GaCu2Ag in P-6m2 / GGA-PBEsol / elastic modulus C13 89.71 GPa / elastic modulus C33 217.0 GPa / elastic modulus C44 42.88 GPa / Poisson's ratio ν_H in the Hill approximation 0.340 / polycrystalline longitudinal sound velocity 4.548 km/s / transverse acoustic velocity v_T in polycrystalline form 2.237 km/s
Nb2Hf in Cmmm, at the lattice parameters of TaNb2 / HSE / min. optical phonon freq. at Γ (imag. as negative) 83.80 cm^-1
Ag2B in Immm / GGA-PBEsol / volume per atom 14.1 A^3/atom
Bi2Au2KRb2Cs in Pm / GGA-PBEsol / volume per atom 38.3 A^3/atom
sodium tetraiodoaluminate in I-4 / GGA-PBEsol / min. optical phonon freq. at Γ (imag. as negative) 18.43 cm^-1
mercury(II) molybdate in C2/c, biaxially strained by +1.2% in the (100) plane / GGA-PBEsol / ε(0) 12.5
MoWN in Imma / HSE / near-Fermi-level density of states (DOS, window half-width ≈ 0.2 eV) 0.385 states/eV per atom
ZrMoN in P4/nmm / HSE / bulk modulus 269 GPa
AlRb2F6 in P-3m1 / GGA-PBEsol / bulk modulus 26 GPa
Mg2Ti in P6/mmm / GGA-PBEsol / min. optical phonon freq. at Γ (imag. as negative) -34.84 cm^-1
ZnCu2SiS3Se in Cm / r²SCAN+SOC / volume per atom 18.6 A^3/atom
SnAl2Mn3 in P-3m1 / r²SCAN (remark: without LO-TO splitting) / maximum zone-center phonon frequency (no LO-TO splitting) 274 cm^-1